Crystal & Case & Functional & Remark & Gibbs energy of the reactant complex relative to the separated reactants (25 °C) [kJ/mol] & Gibbs energy of the transition state relative to the separated reactants (Ti-O breaks, 25 °C) [kJ/mol] & Gibbs energy of the product complex relative to the separated reactants (25 °C) [kJ/mol] \\
\hline
the aqueous cleavage of the Ti-O bond of Ti(OH)3-OTi(OH)3 (a cluster model of TiO2) by water (helped by NH3) & 3 further explicit waters, etchant at 1 mol/L, hydrolysis & ωB97M-V/C-PCM//B3LYP-D4 & this method missed its lab check; includes the metal's uptake of water; the metal may hold too few waters; forms with a further bridge, which can be much lower, were left out & -3.9 & 32.0 & 15.1 \\